First-principles data

a-SiO_x with x = 1.75 (simulation cell: Si₄₀O₇₀), one H2 molecule, lowest-energy interstitial site of one cell, centre 3.07 Å from the nearest pristine host atom, shortest contact with the host H···O 2.85 Å
functional: rev-vdW-DF2 on r2SCAN+rVV10 geometries
remark: not checked against measurements; the glass is a bond-switching model
energy of solution from the gas phase (negative if energetically favourable): -0.15 eV

TiSi [Pnma], interstitial O, most stable site, O taken from H2O with release of H2
functional: r2SCAN+rVV10 on rescaled r2SCAN geometries
remark: not checked against measurements
E_sol (no ZPE): 1.08 eV
ZPE-corrected solution energy (ZPE from r2SCAN): 0.87 eV

tantalum(IV) carbide (TaC) [Fm3̄m, cubic], platinum substitutional on tantalum, rich limits from the elemental reference phases or the onset of spontaneous vacancy formation, neglecting secondary compound phases
functional: optB86b-vdW on r2SCAN geometries
remark: not checked against measurements
solution energy of Pt under Ta-rich conditions, relative to bulk Pt: 4.54 eV
solution energy of Pt under C-rich conditions, relative to bulk Pt: 3.94 eV

molybdenum (Mo) [Im3̄m, cubic], interstitial hydrogen atom, most favorable position, H 4-fold coordinated by Mo, with respect to H in gaseous H₂
functional: r²SCAN
E_sol (no ZPE): 0.61 eV
zero-point-corrected energy of solution ΔE_sol: 0.73 eV

nickel monoaluminide (NiAl) [Pm3̄m, cubic], indium substitutional on aluminum
functional: RPBE on r2SCAN geometries
remark: not checked against measurements
In impurity formation energy, referenced to bulk In and bulk Al: 1.62 eV

TiRu [Pm3̄m, cubic], cobalt substitutional on ruthenium
functional: PBEsol on r2SCAN geometries
remark: not checked against measurements
Co impurity formation energy, referenced to bulk Co and bulk Ru: 0.87 eV

titanium(III) nitride (TiN) [Fm3̄m, cubic], B bound to the Ti vacancy, B neighboring 3 N, incl. Ti vacancy formation, μ_B from B₂H₆ with H₂ as product, μ_Ti from pure Ti
functional: r2SCAN+rVV10 on rescaled r2SCAN geometries
remark: not checked against measurements
E_sol (no ZPE): 4.63 eV
ZPE-corrected solution energy (ZPE from r2SCAN): 4.33 eV

HfO₂ in the amorphous state, one H2 molecule, lowest-energy interstitial site of one cell, centre 2.41 Å from the nearest pristine host atom, shortest contact with the host H···O 2.20 Å
functional: r2SCAN on r2SCAN+rVV10 geometries
remark: not checked against measurements; a learned potential made the glass; for the intact gas, which may also react with the glass
energy of solution from the gas phase (negative if energetically favourable): 0.09 eV

hydrogenated amorphous silicon carbonitride (SiCN:H) with 21% H (modelled as Si46N32C26H28), one Kr atom, at one cell's lowest site, centred 2.36 Å from the nearest atom of the undisturbed glass, closest contact Kr to H 2.42 Å
functional: rev-vdW-DF2 on r2SCAN+rVV10 geometries
remark: not checked against measurements; the glass is a bond-switching model; bonds of the glass change; counted from a lower form of the glass
energy of solution from the gas phase (negative if energetically favourable): -0.25 eV

BPSG oxide with atomic ratios B/Si = 3/14 and P/Si = 2/14 (simulation cell Si₂₈B₆P₄O₇₅), one Cl2 molecule, lowest-energy interstitial site of one cell, centre 3 Å from the nearest pristine host atom, shortest contact with the host Cl···O 2.94 Å
functional: r2SCAN on r2SCAN+rVV10 geometries
remark: not checked against measurements; the glass is a bond-switching model
energy of solution from the gas phase (negative if energetically favourable): -0.19 eV

cobalt monoaluminide (CoAl) [Pm3̄m, cubic], S bound to the Co vacancy, S adjacent to 8 Al and 6 Co, including the cost of creating the Co vacancy, relative to gas-phase S₂ and pure cobalt
functional: r²SCAN
remark: not checked against measurements; run without spin, though r2SCAN would give the crystal moments
E_sol (no ZPE): 2.79 eV
zero-point-corrected energy of solution ΔE_sol: 2.80 eV

dititanium nitride (Ti₂N) [P4₂/mnm, tetragonal], C bound to the N vacancy, C neighboring 6 Ti, incl. N vacancy formation, μ_C from CH₄ with H₂ as product, μ_N from pure N
functional: r²SCAN
remark: not checked against measurements
E_sol (no ZPE): 3.27 eV
zero-point-corrected energy of solution ΔE_sol: 2.71 eV

zirconium(III) nitride (ZrN) [Fm3̄m, cubic], tin substitutional on nitrogen, rich limits from the elemental reference phases or the onset of spontaneous vacancy formation, neglecting secondary compound phases
functional: r²SCAN
remark: not checked against measurements
solution energy of Sn under Zr-rich conditions, relative to bulk Sn: 6.71 eV
solution energy of Sn under N-rich conditions, relative to bulk Sn: 8.93 eV

Ir [Fm-3m], B trapped at a vacancy, B next to 5 Ir, including the vacancy's formation, B taken from B2H6 with release of H2
functional: PBEsol on rescaled r2SCAN geometries
remark: not checked against measurements
E_sol (no ZPE): 1.71 eV
ZPE-corrected solution energy (ZPE from r2SCAN): 1.37 eV

copper dialuminide (CuAl₂) [I4/mcm, tetragonal], titanium substitutional on aluminum, rich limits from the elemental reference phases or the onset of spontaneous vacancy formation, neglecting secondary compound phases
functional: r²SCAN
remark: not checked against measurements
solution energy of Ti under Cu-rich conditions, relative to bulk Ti: -0.58 eV
solution energy of Ti under Al-rich conditions, relative to bulk Ti: -0.34 eV

tantalum disilicide (TaSi₂) [P6₂22, hexagonal], F bound to the Ta vacancy, F neighboring 2 Si, incl. Ta vacancy formation, μ_F from HF with H₂ as product, μ_Ta from pure Ta
functional: PBEsol on rescaled r2SCAN geometries
remark: not checked against measurements
E_sol (no ZPE): 4.66 eV
ZPE-corrected solution energy (ZPE from r2SCAN): 4.60 eV